Computed values

compound & space group & case & method & remark & result \\
\hline
AuGeAs & R3m & - & DFT-PBEsol & - & lowest ω_opt(Γ) (< 0 if imaginary) 66.53 cm-1 \\
In6Al2O & Fm-3m & in the Sc6Al2O lattice & SevenNet-0 (machine-learned potential) & without LO-TO splitting & top zone-centre optical mode 376 cm-1 \\
CdTiRuIr & Imm2 & - & optB88-vdW & - & mean density of states in a window of roughly ±0.4 eV centred on E_F 0.863 states/eV per atom \\
HfVInC & P-3m1 & - & DFT-PBEsol & - & average volume per atom 15.2 Å^3/atom \\
VWCN & P3m1 & uniaxial [11-20] strain of +0.8% & OFR2 & - & calculated VBM–CBM gap 0.00 eV \\
Zr2VAl3 & R-3m & uniaxial ε_[0001] = +2.4%, ε_⊥ = 0 & MS2 & - & mean density of states in a window of roughly ±0.2 eV centred on E_F 0.710 states/eV per atom; spin polarisation in the vicinity of the Fermi level -0.01 %; maximum local spin moment 1.329 Bohr magnetons \\
ordered Mg0.75Hg0.25S0.25Se0.75 & Amm2 & - & DFT (r2SCAN) & - & conduction-band effective mass 0.18 m_0 \\
Cs2TeO3 (cesium tellurite) & P321 & - & DFT (r2SCAN) & without LO-TO splitting & top zone-centre optical mode 764 cm-1 \\
Lu2ScInGaN5 & Imm2 & - & hybrid DFT (HSE06) & - & formation energy per atom -1.07 eV/atom \\
BaNi2P2 & I4/mmm & - & CHGNet 0.3.0 (machine-learned potential) & without LO-TO splitting & top zone-centre optical mode 267 cm-1 \\
1T-platinum(IV) sulfide & - & applied [1-100]–[0001] shear of +2.25% & r2SCAN+D3(BJ) & - & E_strained − E_unstrained 0.754 meV atom⁻¹; shear stress τ 0.561 GPa \\
PoCl & C2/m & +2.25% equibiaxial strain in (001) & r2SCAN+D3(BJ) & - & distance from Po to its farthest first-shell neighbor 3.677 Å; out-of-plane strain normal to (001) -1.317 % \\
ScInPbCl6 & P312 & in the ScInPbBr6 lattice & r2SCANh & - & calculated VBM–CBM gap 4.55 eV \\
MAX-phase niobium gallium carbide & - & -0.75% equibiaxial strain in (0001) & DFT-PBEsol & - & average volume per atom 14.1 Å^3/atom \\
Be4Se3O & P-43m & uniaxial [110] strain of -1% & DFT (r2SCAN) & without LO-TO splitting & top zone-centre optical mode 662 cm-1 \\
Fe5Ni & P4/mmm & - & r2SCAN+rVV10 & not the ground state & net magnetization 2.41 μ_B/atom \\